Simulation summary

Compound	Symmetry	System	Functional	Remark	Result
SiH3Cl adsorbed on C49 TiSi2(021) with Si termination (a < c < b setting)	-	-	rev-vdW-DF2	-	ΔZPE of adsorption 0.01 eV; net adsorbate charge (Bader partitioning of the electron density) -0.17 e; Δφ on adsorption at 1.36 nm² per adsorbate 0.19 eV; maximum harmonic vibrational wavenumber of the adsorbate 2193 1/cm
pristine Ru(0001)	-	reaction CoCp(CO)2 → Co(C5H5)(CO)* + CO* (CoCp(CO)2 = dicarbonyl(cyclopentadienyl)cobalt) at a full inhibitor layer of bis(dimethylamino)dimethylsilane (bound by SiMe2(NMe2)2 → SiC6H17N2* + ½ H2; 1.9 per nm²), 1.57 nm² surface unit cell	rev-vdW-DF2//r2SCAN+rVV10	not checked against measurements; the inhibitors move aside, over an unknown barrier	ΔE, separated reactants → adsorbed products -2.31 eV
W adatom on substrate-free graphene with a nanopore of four missing atoms (one C and its three nearest neighbours)	-	at the site where it adsorbs	r2SCAN+rVV10	-	net Bader charge of W 1.56 e; Hirshfeld spin population of W, N↑ − N↓ 1.54 μB; spin moment of the whole cell (N↑ − N↓) 1 μB; shortest tungsten–carbon distance 2.06 Å
In2O3 in the Ia-3 structure with 3.12% substitution of In by Tl (9.5×10²⁰ cm⁻³)	-	charge-neutral periodic doping, site bonded to 6 oxygen atoms, cell fixed to the undoped r2SCAN lattice, dopant site symmetry 2, no spin-orbit interaction	TASK on r2SCAN geometries	not checked against measurements; another form is close in energy, and other methods may prefer it	ΔE on doping of the lowest split VBM level 0.000 eV; VBM spectral weight (lowest split component) 73 %; shift caused by doping in the second lowest of the levels split from the top of the valence band 0.066 eV; spectral weight of the second-lowest VBM-derived level 22 %
V_O + 2 H near the a-HfO2/a-In3GaZn2O8 interface	-	6.4 Å from interface 1 on the amorphous In3GaZn2O8 side	r2SCAN	one site in one model; shallow levels aren't counted; the passivant doesn't stay bonded at the defect	q for E_VBM ≤ E_F ≤ E_CBM in a-In3GaZn2O8 4 e
ordered Hf0.5Zr0.5O2	No. 4	W substituting for Zr (WZr), atomically ordered alloy	HSE06	-	ZPL for capture of a valence-band hole (initial charge state +1) 3.06 eV; lattice reorganization energy λ (h⁺ capture, initial q = +1) 0.96 eV; mean phonon energy ħω for hole capture at q = +1 77 meV; Huang–Rhys factor (lower bound) for hole capture in the +1 charge state 12.5; crossing-point barrier for nonradiative multiphonon hole capture by the center in charge state +1 1.15 eV; peak emission energy E_em for hole capture at charge +1 (if radiative) 2.10 eV
bare Al(111)	-	Cl atom (bonded to Al of the surface; Cl-surface Al 2.09 Å) of the adsorbed product of the step MoO2Cl* → MoO2* + Cl* (earlier: MoO2Cl2 dissociates at its bond to Cl), coverage 0.91 per nm²	r2SCAN+rVV10	the product may have lower forms	vertical offset Δz from the highest non-H atom of the pre-adsorption surface 3.3 Å
a parallel bilayer of WS2 on MoS2 midway between AbA BcB and AbA CaC stacking	-	sites lettered from the bottom, anions in capitals, strained to a common lattice	optB86b-vdW	not checked against measurements; sensitive to the choice of valence shells	relative stacking energy (AbA BcB set to zero) 14.53 meV per unit cell; interlayer spacing d (between the facing atomic planes) 3.169 Å